## amorphous In-Ga-O with In:Ga = 3:1, O atom (bonded to 4 In; 2.64 Å from the defect) at an O vacancy holding one H (charge +1; as H on metal; the missing O was bonded to 3 In and 1 Ga; nearest metals In at 2.1 Å, Ga at 2.2 Å, In at 2.2 Å, In at 2.5 Å and In at 3.4 Å)
r²SCAN results
remark: such values missed their lab check; a learned potential made the glass
quadrupole coupling C_Q of ¹⁷O: 2.24 MHz
field-gradient asymmetry η: 0.73

## amorphous In-Ga oxide (In:Ga = 1:5), O atom (bonded to 3 Ga; 3.61 Å from the defect) at interstitial H (charge +1; as a hydroxyl; nearest metals Ga at 2.4 Å, Ga at 2.6 Å, Ga at 2.9 Å, Ga at 2.9 Å and In at 3.1 Å)
HSE06 on r2SCAN geometries results
remark: such values missed their lab check; a learned potential made the glass; includes a lasting rearrangement of the glass
quadrupole coupling C_Q of ¹⁷O: 4.00 MHz

## amorphous In-Zn-O with In:Zn = 5:1, O atom (bonded to 3 In and 1 Zn; 3.47 Å from the defect) at two interstitial H from a split H2 (charge 0; as one H on metal and a hydroxyl; the metals nearest to either H are In at 1.8 Å, Zn at 2.3 Å, Zn at 2.4 Å, In at 2.8 Å and In at 2.8 Å)
LAK on r2SCAN geometries results
remark: such values missed their lab check; a learned potential made the glass; the sign means little, as η is near 1
quadrupole coupling C_Q of ¹⁷O: -1.28 MHz

## a-InGaZnO (In:Ga:Zn = 5:1:6), O atom (bonded to 2 In, 1 Ga and 1 Zn; 3.44 Å from the defect) at interstitial H (charge -1; as a hydroxyl; nearest metals Zn at 2.4 Å, Zn at 2.4 Å, Zn at 2.4 Å, Ga at 2.6 Å and In at 2.7 Å)
r²SCAN results
remark: such values missed their lab check; a learned potential made the glass; it may ionize in a larger cell; metals trap two of the electrons, and in HSE06 such forms are almost never as stable as charge +1; includes a lasting rearrangement of the glass; the sign means little, as η is near 1
quadrupole coupling C_Q of ¹⁷O: -1.83 MHz
field-gradient asymmetry η: 0.98

## amorphous Ga-Zn-O with Ga:Zn = 1:2, O atom (bonded to 2 Ga and 1 Zn; 3.86 Å from the defect) at interstitial H (charge -1; as H on metal; nearest metals Zn at 1.7 Å, Zn at 1.8 Å, Zn at 1.9 Å, Zn at 2.6 Å and Zn at 3.3 Å)
r²SCAN results
remark: such values missed their lab check; a learned potential made the glass; usually not the lowest form at this charge
quadrupole coupling C_Q of ¹⁷O: 4.71 MHz
field-gradient asymmetry η: 0.40

## amorphous In-Ga-O with In:Ga = 2:1, O atom (bonded to 3 In and 1 Ga; to 3 In without the defect; 3.74 Å from the defect) at an O vacancy holding one H (charge +1; as H on metal; the missing O was bonded to 2 In and 2 Ga; nearest metals In at 1.9 Å, Ga at 2.0 Å, In at 2.1 Å, Ga at 2.9 Å and Ga at 3.6 Å)
r²SCAN results
remark: such values missed their lab check; a learned potential made the glass; includes a lasting rearrangement of the glass
quadrupole coupling C_Q of ¹⁷O: 1.64 MHz
field-gradient asymmetry η: 0.77

## amorphous In-Zn-O with In:Zn = 1:1, O atom (bonded to 2 In and 2 Zn at 1.97 to 2.32 Å), non-defective cell, melt-quench realization 5
HSE06 on r2SCAN geometries results
remark: such values missed their lab check; a learned potential made the glass
quadrupole coupling C_Q of ¹⁷O: 2.95 MHz

## amorphous In-Zn-O with In:Zn = 1:5, O atom (bonded to 4 Zn; 3.83 Å from the defect) at interstitial H (charge -1; as a hydroxyl; nearest metals Zn at 2.0 Å, Zn at 2.3 Å, Zn at 2.5 Å, Zn at 2.5 Å and Zn at 2.8 Å)
LAK on r2SCAN geometries results
remark: such values missed their lab check; a learned potential made the glass; it may ionize in a larger cell; metals trap two of the electrons, and in HSE06 such forms are almost never as stable as charge +1
quadrupole coupling C_Q of ¹⁷O: -0.82 MHz

## amorphous In-Ga-O with In:Ga = 1:2, O atom (bonded to 1 In and 2 Ga; 2.87 Å from the defect) at interstitial H (charge -1; as H on metal; nearest metals Ga at 1.5 Å, In at 2.7 Å, Ga at 2.8 Å, Ga at 3.5 Å and Ga at 3.6 Å)
LAK on r2SCAN geometries results
remark: such values missed their lab check; a learned potential made the glass; usually not the lowest form at this charge; includes a lasting rearrangement of the glass
quadrupole coupling C_Q of ¹⁷O: 4.26 MHz

## amorphous Ga-Zn oxide (Ga:Zn = 5:1), O atom (bonded to 3 Ga; 3.84 Å from the defect) at an O vacancy (charge +2; the missing O was bonded to 3 Ga; nearest metals Ga at 2.0 Å, Ga at 2.1 Å, Ga at 2.7 Å, Ga at 2.9 Å and Ga at 3.3 Å)
r²SCAN results
remark: such values missed their lab check; a learned potential made the glass; includes a lasting rearrangement of the glass
quadrupole coupling C_Q of ¹⁷O: 5.19 MHz
field-gradient asymmetry η: 0.17

## amorphous In-Zn-O with In:Zn = 1:2, O atom (bonded to 1 In and 3 Zn; 2.68 Å from the defect) at interstitial H (charge +1; as a hydroxyl; nearest metals Zn at 2.2 Å, Zn at 2.5 Å, In at 2.6 Å, In at 2.6 Å and In at 2.8 Å)
HSE06 on r2SCAN geometries results
remark: such values missed their lab check; a learned potential made the glass
quadrupole coupling C_Q of ¹⁷O: 3.94 MHz

## amorphous Ga-Zn-O with Ga:Zn = 1:1, O atom (bonded to 2 Ga and 1 Zn; 1.84 Å from the defect) at an O vacancy (charge +2; the missing O was bonded to 3 Ga; nearest metals Ga at 1.8 Å, Ga at 1.8 Å, Ga at 2.3 Å, Zn at 3.3 Å and Zn at 3.4 Å)
LAK on r2SCAN geometries results
remark: such values missed their lab check; a learned potential made the glass; includes a lasting rearrangement of the glass
quadrupole coupling C_Q of ¹⁷O: 5.52 MHz